Calculated properties

compound & space group & theory & result \\
\hline
C$_6$H$_8$O$_4$ & No. 2 & MN12-SX & calculated VBM–CBM gap 4.9 eV \\
Co4MnVS8 & R3m & DFT (r2SCAN) & D(E) averaged from about 0.4 eV below to about 0.4 eV above E$_F$ 0.471 states/eV per atom; spin polarisation in the vicinity of the Fermi level -37.99 %; maximum local spin moment 2.918 μB \\